1. 1T-silicon ditelluride (P3̄m1): r2SCAN meta-GGA ⟨ε2^inter⟩ (λ = 800–2500 nm) 7.8, ⟨σ_abs⟩/V over the 700–1350 nm band for a small sphere in H₂O 6.9 μm² per μm³, ⟨σ_abs⟩/V over the 400–700 nm band for a small sphere in H₂O 9.1 μm² per μm³
2. Co₃Fe₅ (Im3̄m): r2SCAN meta-GGA ⟨ε2^inter⟩ (λ = 800–2500 nm) 28.6, ⟨σ_abs⟩/V over the 700–1350 nm band for a small sphere in H₂O 5.5 μm² per μm³, ⟨σ_abs⟩/V over the 400–700 nm band for a small sphere in H₂O 13.3 μm² per μm³
3. Sc3Pt2In3 (Cmcm): r2SCAN meta-GGA ⟨ε2^inter⟩ (λ = 800–2500 nm) 39.6, ⟨σ_abs⟩/V over the 700–1350 nm band for a small sphere in H₂O 6.1 μm² per μm³, ⟨σ_abs⟩/V over the 400–700 nm band for a small sphere in H₂O 19.1 μm² per μm³
4. HfW₇ (P4/mmm): r2SCAN meta-GGA ⟨ε2^inter⟩ (λ = 800–2500 nm) 37.0, ⟨σ_abs⟩/V over the 700–1350 nm band for a small sphere in H₂O 4.3 μm² per μm³, ⟨σ_abs⟩/V over the 400–700 nm band for a small sphere in H₂O 11.5 μm² per μm³
5. AgAl₂Li₂ (R3̄m): r2SCAN meta-GGA ⟨ε2^inter⟩ (λ = 800–2500 nm) 6.3, ⟨σ_abs⟩/V over the 700–1350 nm band for a small sphere in H₂O 8.1 μm² per μm³, ⟨σ_abs⟩/V over the 400–700 nm band for a small sphere in H₂O 12.6 μm² per μm³
6. CaPtSr (P2₁/c): r2SCAN meta-GGA ⟨ε2^inter⟩ (λ = 800–2500 nm) 29.9, ⟨σ_abs⟩/V over the 700–1350 nm band for a small sphere in H₂O 7.9 μm² per μm³, ⟨σ_abs⟩/V over the 400–700 nm band for a small sphere in H₂O 32.8 μm² per μm³
7. Co₃Fe₂Si (Cmmm): r2SCAN meta-GGA ⟨ε2^inter⟩ (λ = 800–2500 nm) 23.7, ⟨σ_abs⟩/V over the 700–1350 nm band for a small sphere in H₂O 6.2 μm² per μm³, ⟨σ_abs⟩/V over the 400–700 nm band for a small sphere in H₂O 12.4 μm² per μm³
8. Pd7Se2 (P21/c): r2SCAN meta-GGA ⟨ε2^inter⟩ (λ = 800–2500 nm) 40.2, ⟨σ_abs⟩/V over the 700–1350 nm band for a small sphere in H₂O 5.6 μm² per μm³, ⟨σ_abs⟩/V over the 400–700 nm band for a small sphere in H₂O 16.9 μm² per μm³